First-principles data

r2SCAN+rVV10 predicts that Ag3SbO4 [P4122] has a cell volume per atom of 13.7 Å³/atom.
DFT-HSE06 predicts that CrDy₃S₆ [Pnnm, no. 58] (remark: 4f levels left out) has a calculated minimum direct band gap of 1.21 eV.